DFT results

tetragonal Sc$_2$RuPt in P4/mmm, #123, (100)-plane biaxial strain: +3%
functional: DFT-LDA
remark: doubtful
density of states within about 0.2 eV of the Fermi level: 0.256 states/eV per atom
mean Fermi velocity: 4.923 10⁵ m/s

Rb2PdH6 in Fm-3m
functional: DFT (r2SCAN)
remark: without LO-TO splitting
top optical phonon: 1967 cm-1